Computed values

crystal & space group & case & method & remark & result \\
\hline
CoNi3Si8 & No. 65 & neutral silicon self-interstitial (Si_i), cell size N_atoms = 24 & DFT (PBEsol) & - & density of states within about 0.4 eV of the Fermi level 0.298 states/eV per atom \\
W2Te3Se3 & P-1 & - & hybrid DFT (HSE06) & doubtful: it includes the strain energy of another functional's geometry & formation energy -0.08 eV per atom \\
Sc2SbBi & No. 166 & - & r²SCAN+SOC & - & density of states within about 0.4 eV of the Fermi level 0.192 states/eV per atom \\
MnPdGa2 & No. 123 & (110) surface plane, 7.9 Å thick film & DFT (r2SCAN) & - & work function 4.68 eV \\
Ru2Co & No. 187 & (11-20) surface plane, 5.3 Å thick film & r²SCAN+rVV10 & doubtful: it includes the strain energy of another functional's geometry & surface energy 3.29 J/m² \\
AgCdInSe3 & No. 8 & aluminum dopant on a cadmium site (AlCd), substituted fraction x = 1/6 & DFT (r2SCAN) & - & lattice constant a 14.19 Å; lattice constant b 4.336 Å; lattice constant c 6.096 Å; mean distance from the doped site to its 4 nearest neighbours 2.431 Å; change in volume per atom -0.525 % \\
Au3Ag3Ga & P63/m & (10-11) surface, 7.6 Å film & DFT (r2SCAN) & - & density of states within about 0.2 eV of the Fermi level 0.392 states/eV per atom \\
LiUN2 & No. 141 & - & hybrid DFT (HSE06) & doubtful & calculated band gap 1.86 eV \\